crystal	symmetry	theory	remark	highest zone-center phonon frequency [cm⁻¹]
Cr3W6Mo2	C2/m	PBEsol	without LO-TO splitting	265